{"compound": "bare Co(0001)", "system": "reaction C6H17N2Si* → CH2* + C5H15N2Si* at a full inhibitor layer of bis(dimethylamino)dimethylsilane (bound by SiMe2(NMe2)2 → SiC6H17N2* + ½ H2; 0.7 per nm²), 1.47 nm² cell", "method": "r2SCAN+rVV10", "Si-C distance at the transition state (a bond that the reaction breaks) [Å]": 2.24, "lower bound on the transition state's imaginary frequency [cm-1]": 127, "zero-point correction to the activation barrier [eV]": -0.04}
{"compound": "bare Ru(0001)", "system": "reaction 2 SiC4H11O3* → SiC4H12O3* + C4H9 + SiHO3* at a full inhibitor layer of butyltrihydroxysilane (bound by Si(nBu)(OH)3 → SiC4H11O3* + ½ H2; 5.1 per nm²), 1.57 nm² cell", "method": "r2SCAN+rVV10", "Si-C distance at the transition state (a bond that the reaction breaks) [Å]": 2.59, "lower bound on the transition state's imaginary frequency [cm-1]": 438, "zero-point correction to the activation barrier [eV]": -0.08}